Calculated properties

Formula & Space group & System & Theory & Remark & Result \\
\hline
rhombohedral Bi2Te3 & R-3m & Co on Bi's site & r2SCAN+rVV10 & - & number of unpaired electrons in the -1 charge state 3; number of unpaired electrons in the -2 charge state 2; on-site magnetic moment of Co in the -1 charge state, integrated over the PAW sphere 2.41 Bohr magnetons; on-site magnetic moment of Co in the -2 charge state, integrated over the PAW sphere 1.88 Bohr magnetons \\
H interstitial in amorphous In-Ta-O (In:Ta = 5:1) & - & -1 charge state, OH with O bonded to In×2 (2.12/2.14 Å), d(H···O) = 1.53 Å to the next O & DFT-r2SCAN & a learned potential made the glass; this method's wavenumbers just missed their lab check & ω(O-H), harmonic stretch 2686 cm⁻¹; bond length d(O-H) 1.015 Å; Q_B(H) 0.62 e \\
hydroxylated α-Al2O3(0001) slab carrying 15.3 bridging OH groups per square nanometer of surface & - & surface O atom (bonded to 2 Al, and to Hf of the adsorbate; accepting an H bond from O; level with the adsorbate-free surface's top heavy atom) beside the adsorbed product of the step O-H* + Hf(NEtMe)4 → O-Hf(NEtMe)3* + HNEtMe, coverage 0.73 × 10¹⁴ cm⁻² & PBEsol ΔSCF on r2SCAN+rVV10 geometries & its lab check passed, but had no case like this; the product may have lower forms & O 1s chemical shift referenced to the substrate's own O 1s line -0.75 eV \\
gaseous ZrCl2(NMe2)2 & - & name: dichlorobis(dimethylamido)zirconium & binary-encounter-Bethe (BEB) theory on G0W0 levels//ωB97X-D3(BJ) & not checked against measurements & total electron-impact ionization cross section Q_ion(70 eV) 28.5 Å²; total electron-impact ionization cross section Q_ion(100 eV) 27.6 Å²; total electron-impact ionization cross section Q_ion(200 eV) 21.7 Å²; total electron-impact ionization cross section Q_ion(500 eV) 12.6 Å²; total electron-impact ionization cross section Q_ion(1000 eV) 7.59 Å² \\
anatase TiO2 & I41/amd & Mn on Ti's site, net spin 3 μB at charge 0 and 4 μB at charge -1 & HISS + one-dimensional multiphonon theory with HSE06 coupling & the host also self-traps holes; other routes probably dominate; such values missed their lab check badly, and real capture can be far faster & direct multiphonon hole capture cross-section at room temperature, charge state -1 1.1e-19 cm² \\
bare (110)-oriented tantalum surface & - & N atom (in C2H6N; bonded to 2 C, and to 2 Ta of the surface) of the adsorbed product of the step Hf(NMe2)4 → Hf(NMe2)3* + NMe2*, coverage 0.81 × 10¹⁴ cm⁻² & PBEsol ΔSCF on r2SCAN+rVV10 geometries & not checked against measurements; the product may have lower forms & work-function-corrected N 1s BE shift (adsorbate-free surface Φ added) relative to N bonded to 2 C and Hf in gas-phase TDMAHf 0.50 eV \\
C & Fd-3m & Ge on C's site next to interstitial C, charge +1, C1 but nearly Cs symmetry, local vibrational mode: the highest of 3 found about its light atoms, mainly a stretch of C-C & RPBE at r2SCAN's lattice & - & harmonic vibrational wavenumber 1870 cm⁻¹ \\
reaction AlH3(N(CH3)3)* → AlH3* + N(CH3)3* on Al-terminated Al3Ta(110) precovered with 7.2 Cl per nm² & - & simulation cell of 1.4 nm² in the surface plane & rev-vdW-DF2 & the layer has a lower arrangement that the search missed; the surface itself rearranges; may include a further rebuilding of the surface; further bonds break past the saddle & Al-N bond length in the transition state (breaking bond) 3.55 Å; absolute value of the transition-state imaginary frequency, frozen slab 22 cm⁻¹; transition-state net Bader charge of the adsorbate -0.68 e; E_ZPE(TS) − E_ZPE(IS) -0.09 eV \\
cation-codoped polar orthorhombic HfO2 containing La (6.25% of cation sites) and V (6.25% of cation sites) & - & fully relaxed (zero stress), one Hf28La2V2O64 SQS realization, single ferroelectric domain, Voigt axes 1 ∥ long lattice vector and 3 ∥ P counted from fluorite & r2SCAN+rVV10 & not checked against measurements; functionals disagree widely & piezoelectric stress constant e33 -1.33 C m⁻² \\
reconstructed F-terminated a-HfO2 surface & - & recoil ejection of O from the surface, 13.32 eV O recoil perpendicular to and away from the surface, site 2.49 Å below the outermost atom, 2 O–Hf surface bonds, cell area 1.19 nm², 0 K, one run & r2SCAN molecular dynamics & a learned potential made the glass & m(O) within the atomic spheres at t = 4.33 fs 0.00 Bohr magnetons; m(O) within the atomic spheres at t = 9.06 fs 0.00 Bohr magnetons; m(O) within the atomic spheres at t = 13.57 fs 0.49 Bohr magnetons; m(O) within the atomic spheres at t = 20.06 fs 0.74 Bohr magnetons; m(O) within the atomic spheres at t = 27.84 fs 1.08 Bohr magnetons; m(O) within the atomic spheres at t = 35.35 fs 1.23 Bohr magnetons \\
rutile SnO2 & P42/mnm & Ga on Sn's site next to In on Sn's site, in its lowest form at each charge & DFT-r2SCAN & the pair may not be bound; not checked against measurements & lowest diagonal component of the elastic dipole tensor in its principal axes, for charge state -2 and a Fermi level at the valence band edge (positive if it swells the crystal) -0.3 eV; elastic dipole P_mid (intermediate eigenvalue, positive for outward expansion of the crystal), charge -2, E_F = VBM 0.1 eV; largest principal value of the elastic dipole tensor in charge state -2 with the Fermi level at the VBM (positive for lattice expansion) 3.1 eV \\
rhenium interstitial in amorphous W36Si14N50 & - & seeded in the largest open-volume sites and relaxed, site-averaged & PBEsol on r2SCAN geometries & the same calculation in r2SCAN missed its lab check; a learned potential made the glass; the glass settled further at some sites; single hops understate the barrier to diffusion & lowest barrier for a single hop 1.31 eV; transition-state solution energy for the easiest hop, relative to bulk rhenium 2.39 eV \\